First-principles data

Crystal & Space group & Case & Theory & Computed E$_{g}$ [eV] & measured \\
\hline
Cd4S3Se & Cm & - & PBE & 0.88 & - \\
ilmenite magnesium metastannate & - & (11-20) surface, 10.7 Å film & HSE06 & 2.78 & MgSnO3 (phase not stated): optical gap = 3.38 eV (film, direct allowed, spray-deposited from 1:1 Mg:Sn solution, annealed at 500 C, Tauc plot) \\